ZrSi₂ (space group C2/c), point defect Sn_{Zr}, 1 of 10 replaced; r2SCAN+SOC (remark: doubtful: it includes the strain energy of another functional's geometry); substitution energy 5.26 eV